DFT results

Q: What does r2SCAN+rVV10 give for the reaction O-H* + O-Sn(OH)3* → (O)2Sn(OH)2* + H2O (condensation; following O-H* + SnCl4 → O-SnCl3* + HCl and then O-SnCl3* + H2O → O-SnCl2(OH)* + HCl and then O-SnCl2(OH)* + H2O → O-SnCl(OH)2* + HCl and then O-SnCl(OH)2* + H2O → O-Sn(OH)3* + HCl; the grafted Sn is bonded to one O and one OH of the surface) on hydroxylated rutile SnO2(110) with 4.7 terminal and 4.7 bridging OH groups per nm² (surface supercell of 1.29 nm²) (remark: sensitive to the slab's thickness)?
A: The ZPVE correction to the activation barrier is -0.08 eV and the zero-point vibrational energy (ZPVE) correction to the reaction energy for forming the separated products is -0.11 eV.